DFT results

intermetallic BaSn [#63] by DFT (r2SCAN) => unscreened plasma energy of free electrons 1.66 eV, least unscreened plasma energy over polarisations 0.80 eV, lowest plasmon 9.95 eV, sunlight absorbed by an opaque piece 60 %, daylight through a 10 nm film 32 %, width of hyperbolic range 0.00 eV
SrLaPd4Sn2 [P-6m2] by DFT (r2SCAN) => electrons per atom (filled shells, La 5d) 1.9, band centre from the Fermi level (filled shells, La 5d) -2.61 eV, electrons per atom (filled shells, La 4f) 0.2, band centre from the Fermi level (filled shells, La 4f) -2.17 eV, electrons per atom (filled shells, Pd 4d) 9.4, band centre from the Fermi level (filled shells, Pd 4d) -3.12 eV
EuLi2GeO2S2 [#5] by DFT (r2SCAN) => net moment 0.88 μB per atom
Sr2Pt3Al4Ge (strontium platinum aluminum germanide) [#115] by DFT (r2SCAN) => plasma frequency 4.67 eV, rms Fermi velocity 5.82 ×10⁵ m/s, resistivity times mean free path 14.1 ×10⁻¹⁶ Ω m², lowest plasma frequency 2.08 eV, highest plasma frequency 5.53 eV, resistivity times mean free path along best axis 10.2 ×10⁻¹⁶ Ω m²
CrTiO4 (chromium titanium oxide) [#13] by r2SCAN+U => net moment 0.33 μB per atom
K4Cm2(CO3)3F4 [C2] by DFT (r2SCAN) => energy above hull 0.0 meV/atom, cohesive energy 5.47 eV/atom, density 4.60 g/cm³, net moment 0.00 μB per formula unit, formation energy with spin-orbit coupling -2.599 eV/atom
Rb2ThPuSe4 (rubidium thorium plutonium selenide) [#10] by r2SCAN+rVV10 => volume 32.0 Å³ per atom
La8P3SeS4 [R-3m] by r2SCAN+rVV10 => shear modulus 45.9 GPa, Young's modulus 116 GPa, Poisson ratio 0.26, density 5.53 g/cm³, hydrostatic bulk modulus 81.6 GPa, universal anisotropy index 1.5
AgCrTaS4 (silver chromium tantalum sulfide) [#74] by DFT (r2SCAN) (remark: metallic, and in good metals electrons carry most of the heat) => bulk over shear modulus 3.36, longitudinal sound speed 4.52 km/s, transverse sound speed 2.09 km/s, mean sound speed 2.35 km/s, Debye temperature 259 K, minimum lattice thermal conductivity 0.66 W/(m K)
intermetallic TiPd12Cu3 [#123] by DFT (r2SCAN) => colour CIELAB (L*) 84, colour CIELAB (a*) 2, colour CIELAB (b*) 4, colour CIELAB (C*) 5
RbBaCuCl4 (rubidium barium copper chloride) [#11] by r2SCAN+rVV10 => mean Bader charge (Rb) 0.87 e, mean Bader charge (Ba) 1.59 e, mean Bader charge (Cu) 0.59 e, mean Bader charge (Cl) -0.76 e
Tl2UF6 [Immm] by r2SCAN+U => elastic constant (C44) 6.0 GPa, elastic constant (C55) 2.3 GPa, elastic constant (C66) 19.3 GPa
HgCd2Te3 (mercury cadmium telluride) [#36] by r2SCAN shifted to the HSE06 gap + SOC => refractive index at 589 nm (along a) 3.22, refractive index at 589 nm (along b) 3.22, refractive index at 589 nm (along c) 3.31
KNa3Cd4F12 (potassium sodium cadmium fluoride) [#204] by DFT (r2SCAN) => distance to the next valence band 0.00 eV
Cr2VTe4 (chromium vanadium telluride) [#12] by DFT (r2SCAN) => states at the Fermi level per eV per atom of its element (Cr 3d) 0.27, states at the Fermi level per eV per atom of its element (V 3d) 0.89, states at the Fermi level per eV per atom of its element (Te 5s) 0.015, states at the Fermi level per eV per atom of its element (Te 5p) 0.18
MgV4O10 (magnesium vanadium oxide) [#6] by r2SCAN+U => electron density of states mass 6.2 m_e, effective density of conduction states at 300 K 3.8e+20 per cm³, distance to the next conduction band of its spin 0.04 eV, hole mass 11 m_e, hole density of states mass 14 m_e, effective density of valence states at 300 K 1.3e+21 per cm³